Calculated properties

Within PET-OMAD-S (machine-learned potential), a sheet of Sb$_{2}$TaNbS$_{8}$ (both in-plane lattice constants changed by -1%) is found to have a lowest optical phonon at the zone centre (negative if imaginary) of 32.91 cm⁻¹.
Within DFT-LDA, ordered NaCl$_{0.8}$Br$_{0.2}$ (space group R-3m, no. 166) (-2.4% (0001) biaxial strain) is found to have a hole mass (harmonic mean over directions) of 0.980 m_e, an energy relative to the unstrained cell of 4.019 meV/atom and a mean in-plane stress, positive in tension of -1.312 GPa.
Within PBE+D3(BJ), Zn₂AsBr (space group P3m1) is found to have a lowest optical phonon at the zone centre (negative if imaginary) of 30.20 cm⁻¹.
Within optB88-vdW, LiCuHBr (space group P3m1, no. 156) is found to have a volume of 15.6 Å³ per atom.
In$_{3}$GaP$_{3}$As (space group Imm2, no. 44) (Imm2 ordered phase, 42% dissimilar pairs) was studied in HSE06@PBE, where its calculated band gap equals 0.78 eV.
Pd2GeSi (space group Pmn21) (-2% biaxial strain in the (100) plane) was studied in DFT (PBEsol), where its density of states within about 0.2 eV of the Fermi level equals 0.228 states/eV per atom, its energy relative to the unstrained cell equals 3.862 meV/atom and its mean in-plane stress, positive in tension equals -2.570 GPa.
wurtzite indium antimonide was studied in DFT (PBEsol), where its lowest optical phonon at the zone centre (negative if imaginary) equals 26.02 cm⁻¹.
Within PET-OMAD-S (machine-learned potential), Hf6CN5 (space group C2/m) (-1.6% uniaxial strain along [100]) is found to have an energy relative to the unstrained cell of 4.747 meV/atom and a uniaxial stress, positive in tension of -8.363 GPa.